With GFN1-xTB (tight binding), we obtain for SiSn [F-43m] a Vickers hardness (empirical model) of 3.564 GPa, an isotropic aggregate VP of 4.636 km s⁻¹, a polycrystalline shear wave velocity of 2.306 km s⁻¹ and a Debye temperature ΘD from the average sound velocity of 255.3 K.